| Crystal | Symmetry | Case | Theory | Remark | Result | experiment |
|---|---|---|---|---|---|---|
| ordered K0.75Li0.25Au2 | R3m | - | DFT-r2SCAN | - | mean atomic volume 22 Å³/atom | - |
| U2NiGe2(001) | C2/m | - | DFT-r2SCAN | - | surface energy σ 1.1 J/m^2 | - |
| YSc2N3 | P-3m1 | - | strained cells' levels (r2SCAN, without spin-orbit coupling) | - | hole deformation potential 3.3 eV | - |
| CuAlTeSe | Cc | - | DFT-HSE06 | - | total magnetic moment per atom 0.0 μB/atom | - |
| scheelite-type CaMoO4 | I41/a | - | DFT-r2SCAN | - | density ρ 4.28 g/cm3; energy above the convex hull of competing phases -184 meV per atom; crystal binding energy relative to isolated atoms 5.92 eV atom⁻¹ | density = 4.35 g/cm³ |
| Sm4RhIn(100) | F-43m | - | DFT-r2SCAN | - | surface energy σ 1.1 J/m^2 | - |
| Li6ZnGe2(01-13) | P3m1 | - | DFT-r2SCAN | - | surface energy σ 0.6 J/m^2 | - |
| CaCu5-type SrPt5 | - | - | r2SCAN+rVV10 | - | total magnetic moment per atom 0.0 μB/atom | - |
| KMg2FeAlSi3O12 | P1 | - | DFT-HSE06 | - | theoretical E_g 3.0 eV | - |
| Ag2Ga2Se3S | C2 | - | perturbation theory (r2SCAN) | - | AMSET input high-frequency relative permittivity 7.3 | - |
| Ni2Zn2Ge | P-3m1 | - | DFT-r2SCAN | - | total magnetic moment per atom 0.0 μB/atom | - |
| Ca2SnSiAs4 | I-4 | - | r2SCAN+rVV10 | - | density ρ 4.18 g/cm3; energy above the convex hull of competing phases 113 meV per atom; crystal binding energy relative to isolated atoms 3.76 eV atom⁻¹ | - |
| Gd2MoO6 | C2/c | temperature: 300, grain: 20, mass of: Gd, mass: 88.9 | Boltzmann equation in r2SCAN+U, with Gd's mass set to 88.9 | without scattering by spins | b-axis κ_L at 300 K (r2SCAN+U, phonon BTE, one element's mass altered) 2.50 W/(m·K); c-axis lattice thermal conductivity at 300 K from the Boltzmann transport equation in r2SCAN+U with the atomic mass of one element modified 3.42 W/(m·K); average lattice thermal conductivity for a grain size of 20 nm at 300 K (BTE, r2SCAN+U, atomic mass of one element changed) 1.80 W/(m·K) | - |
| SnV3O8 | P1 | - | r2SCAN+U | - | density ρ 5.34 g/cm3; energy above the convex hull of competing phases 28 meV per atom | - |
| oxyvanite (V3O5) | - | - | DFT-r2SCAN | - | B_0 222 GPa | V3O5 (P2/c): bulk modulus = 269 GPa (single crystal, isothermal, linear PV fit, diamond anvil cell XRD) |
| cubic Gd2O3 | - | - | DFT-r2SCAN | the magnetic order is undecided | maximum on-site magnetic moment 6.86 Bohr magnetons; μ_0M_s 0.00 T; E(lowest non-FM order) − E(FM) -5 meV per magnetic atom | - |
| tetragonal ZrO2 | - | - | r2SCAN+rVV10 | - | density ρ 6.09 g/cm3; energy above the convex hull of competing phases 20 meV per atom; crystal binding energy relative to isolated atoms 7.67 eV atom⁻¹ | density = 6.1 g/cm³ (tetragonal, high-temperature form); ZrO2 (P21/c): cohesive energy = 7.59 eV per atom (atomization enthalpy at 298 K, from measured heats, thermochemical cycle) |
| Mn5Fe5Si6 | Amm2 | - | DFT-r2SCAN | - | total magnetic moment per atom 1.5 μB/atom | - |
| CaFe2O4-type CaCo2O4 | - | - | Boltzmann equation in r2SCAN | - | fraction of the phonon thermal conductivity carried by interband tunneling at 300 K (r2SCAN BTE) 1.51 %; ratio of κ_L in the most conductive direction to that in the least conductive at 300 K (Boltzmann transport, r²SCAN) 2.71; smallest principal value of the lattice thermal conductivity tensor at 300 K from the Boltzmann transport equation with r²SCAN 18.25 W/(m·K); average frequency-normalised phonon linewidth at 300 K (Boltzmann transport, r2SCAN) 0.56 %; directionally averaged lattice thermal conductivity κ_L at 300 K from the r2SCAN phonon BTE 28.99 W/(m·K) | - |
| Fe7Ti5O18 | P1 | - | r2SCAN+U+rVV10 | - | frequency of the lowest-lying optical mode 118 1/cm | - |
| Y5CSe4 | I4/m | (001) surface | r2SCAN+rVV10 | - | surface energy σ 0.8 J/m^2 | - |
| Rb2Mg2Te3 | C2/c | - | r2SCAN+rVV10 | - | aa component of the lattice thermal conductivity tensor at 300 K (BTE with r2SCAN force constants) 0.49 W/(m·K); phonon thermal conductivity along b at 300 K from r²SCAN Boltzmann transport calculations 0.64 W/(m·K); κ_L along c at 300 K (r2SCAN-BTE) 0.53 W/(m·K); Λ_50 at 300 K (phonon BTE, r2SCAN) 11.3 nm; isotopically pure average lattice thermal conductivity at 300 K (r2SCAN, BTE) 0.55 W/(m·K); r2SCAN BTE 4ph share of heat-carrying phonon scattering at T = 300 K 20.8 % | - |
| CoAl6 | Cmcm | - | OFR2 | - | mean atomic volume 15 Å³/atom | - |
| Sr3In2P4 | Pnnm | - | DFT-r2SCAN | - | total magnetic moment per atom 0.0 μB/atom | - |